Computed values

At the r2SCAN+rVV10 level, the etch step *Ga + *OH + HF(g) + HF(g) → *Ga-F + HF(g) + H2O(g) (HF turning OH into H2O, with a second HF as the proton's relay) on β-Ga2O3(010) hydroxylated to 5.8 terminal OH and 5.8 bridging OH per nm² (lateral cell size: 1.37 nm²) (remark: not checked against measurements) shows an E_coads (both molecules before reaction, negative when bound) of -1.59 eV, a net energy change from isolated reactants to isolated products of 0.13 eV, a ΔEr for the most favorable site identified (isolated reactants → isolated products) of -0.42 eV and a ΔE (separated reactants → adsorbed products) of -2.05 eV.
According to r2SCAN+rVV10, the etch step (*O)3Si(OH) + HF(g) + HF(g) → (*O)2SiF(OH) + *OH + HF(g) (HF breaking the Si-O back bond, with a second HF as the proton's relay) on OH-covered amorphous SiO2 (4.1 nm⁻²) (at one SiO₄ unit with initial-state Si–O distances of 1.59, 1.61, 1.64 and 1.65 Å, lateral cell area 1.45 nm²) (remark: not checked against measurements; one patch of a glass that a learned potential made; one site of one small amorphous model; the surface is metastable, as it has a lower form) has an E_coads of both molecules before reaction (negative if bound) of -1.47 eV.
At the r2SCAN+rVV10 level, the etch step (*N)3Si(NH2) + HF(g) + HF(g) → (*N)2SiF(NH2) + *NH + HF(g) (HF breaking the Si-N back bond, with a second HF as the proton's relay) on amorphous Si3N4 with 4.3 NH2 and 4.3 NH per nm² (at one SiN₄ unit with initial-state Si–N distances of 1.73, 1.73, 1.79 and 1.79 Å, lateral cell area 1.16 nm²) (remark: not checked against measurements; a proton is already shared or passed in the adsorbed state; one patch of a glass that a learned potential made; one site of one small amorphous model; the surface is metastable, as it has a lower form) shows an E_coads of both molecules before reaction (negative if bound) of -1.90 eV.
At the RPBE//r2SCAN+rVV10 level, the etch step (*N)(*O)2SiF + HF(g) + HF(g) → (*N)(*O)SiF2 + *OH + HF(g) (HF breaking the Si-O back bond, with a second HF as the proton's relay) on non-crystalline Si2N2O with functional groups at areal densities of 1.7 nm⁻² (NH2), 3.4 nm⁻² (OH) and 3.4 nm⁻² (NH) (Si site, starting neighbours F 1.59 Å, O 1.62 Å, O 1.62 Å, N 1.70 Å, the 1.62 Å bond breaks, 1.18 nm² surface cell) (remark: not checked against measurements; one patch of a glass that a learned potential made; one site of one small amorphous model; the surface is metastable, as it has a lower form) shows an E_coads (both molecules before reaction, negative when bound) of -0.85 eV.